First-principles data

Task: estimate the HSE06 hybrid DFT result for orthorhombic Mo2 Si4 Ta1 Ti1 in No. 25 (-3% uniaxial strain along [010]).
Answer: density of electronic states g(E) within roughly 0.2 eV on either side of the Fermi level 0.367 states/eV per atom, strain energy 9.501 meV per atom and σ_uniaxial (tensile > 0) -5.808 GPa

Task: estimate the DFT (PBEsol) result for hexagonal TaC (tantalum carbide) in No. 189.
Answer: density of electronic states g(E) within roughly 0.2 eV on either side of the Fermi level 0.600 states/eV per atom

Task: estimate the WC result for tetragonal InBi (indium bismuthide) in No. 129 (+2.25% shear strain between [100] and [001]) (remark: doubtful).
Answer: density of electronic states g(E) within roughly 0.2 eV on either side of the Fermi level 0.277 states/eV per atom

Task: estimate the MS-B86bl result for monoclinic ordered Ge0.25Si0.75 in No. 9 (+1.5% uniaxial strain along [100]).
Answer: density of electronic states g(E) within roughly 0.2 eV on either side of the Fermi level 0.043 states/eV per atom

Task: estimate the DFT (PBEsol) result for tetragonal Al1 Pt2 Sn1 Sr1 in No. 119.
Answer: density of electronic states g(E) within roughly 0.2 eV on either side of the Fermi level 0.470 states/eV per atom, Hill shear modulus 28.67 GPa, Young's modulus (Voigt–Reuss–Hill average) 78.58 GPa, C11 129.5 GPa, C12 74.71 GPa and C13 90.97 GPa

Q: What does HSEsol+SOC give for cubic Au1 Mg2 Rh1 in No. 225?
A: The density of electronic states g(E) within roughly 0.2 eV on either side of the Fermi level is 0.413 states/eV per atom and the average electron speed at the Fermi level is 6.454 10⁵ m/s.

Q: What does r2SCAN meta-GGA give for rhombohedral As1 Ga5 N2 P2 in No. 160 (on the lattice of Al5N2P2As)?
A: The density of electronic states g(E) within roughly 0.2 eV on either side of the Fermi level is 0.050 states/eV per atom.

Task: estimate the MS-B86bl result for WRuCoCu in Pmmm.
Answer: density of electronic states g(E) within roughly 0.2 eV on either side of the Fermi level 0.485 states/eV per atom and average electron speed at the Fermi level 3.289 10⁵ m/s